DFT results

Formula	System	Theory	Remark	Free surface segregation energy E$_{seg}$ (bulk Al substitutional reference, as-cleaved solute site, exothermic negative) [eV]
Pb segregated at the Σ9 (221)[1-10] symmetric tilt grain boundary in fcc Al	1 solute atom per 0.96 nm²	DFT-r2SCAN	not checked against measurements	-1.93